the reactant complex of the gas-phase protolysis IrClF5 + HCl → IrCl2F4 + HF, quartet | ωB97X-D3(BJ) | Ir-F bond length (bond that breaks during the reaction): 2.04 Å | bond order (Mayer) of the Ir–F bond broken on going from reactants to products: 0.44 | H-Cl bond length (bond that breaks during the reaction): 1.65 Å | bond order (Mayer) of the H–Cl bond broken on going from reactants to products: 0.41 | d(Ir–Cl) for the bond formed by the reaction: 3.65 Å | Mayer bond order (MBO) of the Ir–Cl bond created during the reaction: 0.04
reactant adduct in the vapor-phase ligand-exchange step IrF$_6$ + Ga(CH$_3$)$_3$ → Ir(CH$_3$)F$_5$ + Ga(CH$_3$)$_2$F, quartet state | ωB97X-D3(BJ) | Ir-F bond length (bond that breaks during the reaction): 2.01 Å | bond order (Mayer) of the Ir–F bond broken on going from reactants to products: 0.42 | Ga-C bond length (bond that breaks during the reaction): 2.40 Å | bond order (Mayer) of the Ga–C bond broken on going from reactants to products: 0.43 | d(Ir–C) for the bond formed by the reaction: 3.96 Å | Mayer bond order (MBO) of the Ir–C bond created during the reaction: 0.00